First-principles data

r2SCAN run on a-InGaZnO4, H atom (of a hydroxyl; nearest O at 0.966 and 2.26 Å; its O has Zn at 2.02 Å (which has 3 O), Zn at 2.14 Å (5 O), In at 2.37 Å (6 O)) at interstitial H (charge -1; as a hydroxyl; nearest metals Zn at 2.5 Å, Ga at 2.7 Å, Zn at 2.7 Å, In at 2.8 Å and Zn at 2.8 Å) (remark: such values missed their lab check, which had only other elements; a learned potential made the glass; metals trap two of the electrons, and in HSE06 such forms are almost never as stable as charge +1; includes a lasting rearrangement of the glass) finished: quadrupole coupling C_Q of ²H = 0.304 MHz, field-gradient asymmetry η = 0.02
rev-vdW-DF2//r²SCAN+rVV10 run on amorphous SiO2 with 4.1 OH per nm², reaction Ru(chd)(CO)3 → Ru(chd)(CO)2* + CO (Ru(chd)(CO)3 = tricarbonyl(1,3-cyclohexadiene)ruthenium) at a full inhibitor layer of trimethoxy(propyl)silane (bound by Si(nPr)(OMe)3 + H* → SiC5H13O2* + CH4O; 2.8 per nm²), less one molecule per cell,, 1.45 nm² cell (remark: not checked against measurements; one patch of a glass that a learned potential made; the slab has a lower form) finished: reaction energy (from the separated reactants to the adsorbed products) = 0.97 eV